Calculated properties

Q: What does SCAN+rVV10 give for Rb$_{2}$TiWN$_{4}$ (#82) (+2% biaxial strain parallel to (001))?
A: The mean electron mass is 0.53 electron masses.

Q: What does r²SCAN give for Tl$_{2}$TeCl$_{4}$Br$_{2}$ (#139)?
A: The mean electron mass is 0.51 electron masses.

Q: What does r²SCAN give for CdZn$_{5}$SSe$_{5}$ (#156)?
A: The mean electron mass is 0.13 electron masses.

Task: estimate the r2SCAN+D3(BJ) result for IrSeF (P3m1).
Answer: mean electron mass 1.66 electron masses

Q: What does LDA give for SiH$_{3}$F (#14) (+1.5% shear, axes [001] and [010])?
A: The mean electron mass is 1.10 electron masses.

Task: estimate the HSE06 result for CN (Pnnm) (at 16 GPa) (remark: doubtful: the k-points may have missed a band edge, or a crossing of bands).
Answer: mean electron mass 1.03 electron masses

Q: What does LDA give for Si$_{2}$H$_{2}$Cl$_{4}$ (#14)?
A: The mean electron mass is 1.63 electron masses.

Task: estimate the PBEsol result for 6H-Ba$_{4}$Ta$_{2}$O$_{9}$ (#176).
Answer: mean electron mass 0.99 electron masses